ordered In$_{0.25}$Ga$_{0.25}$Al$_{0.5}$N [Pm, No. 6] | PET-OMAD-S (machine-learned potential) | energy relative to the Pmm2 order 2.905 meV/atom
MoSeTe [Imm2, No. 44], Imm2 order with 65% unlike pairs | PET-MAD-S 1.6 (machine-learned potential) (remark: doubtful: it includes the strain energy of another functional's geometry) | energy relative to the C2/m order -3.489 meV/atom
Ti$_{2}$Ag [I4/mmm, No. 139], -1% biaxial strain in the (001) plane | GGA-PBEsol | volume 16.5 Å³ per atom
CsKNiF$_{6}$ [F$\bar{4}$3m, No. 216] | GGA-PBE (remark: doubtful) | lowest optical phonon at the zone centre (negative if imaginary) 45.23 cm⁻¹
ordered Sn$_{0.25}$Si$_{0.75}$C [P3m1, No. 156], -1.5% biaxial strain in the (0001) plane | GGA-PBEsol | lowest optical phonon at the zone centre (negative if imaginary) 112.7 cm⁻¹ | mean electronic relative permittivity 7.805
B2 YZn [Pm$\bar{3}$m, No. 221] | optB88-vdW | mean Fermi velocity 2.881 10⁵ m/s
Ge$_{3}$Si$_{2}$C [Cm, No. 8], +3% shear strain between [001] and [010] | GFN1-xTB (tight binding) | shear stress 0.711 GPa
cubic Laves phase LaAl2 [Fd-3m] | r²SCAN | volume 22.4 Å³ per atom